LDA run on NaPdO6Br in P312 finished: Hill shear modulus = 39.95 GPa, Young's modulus (Voigt–Reuss–Hill average) = 101.9 GPa, C11 = 240.0 GPa, C12 = 108.9 GPa, C13 = 30.01 GPa